DFT results

- CaRu₂O₆ (No. 162): UppASD on a fit to orders in HSE06 Néel temperature TN adopted in atomistic spin dynamics (ASD) 304 K, linewidth of the highest-frequency magnons at 300 K 4.3 THz
- MgScN (No. 129): DFT (r2SCAN) ΔEf -1.32 eV per atom
- Hf₃O₄ (No. 44): DFT (r2SCAN) ΔEf -3.15 eV per atom
- Ga2Si (Pmna): DFT (r2SCAN) total magnetic moment per atom 0.00 μB/atom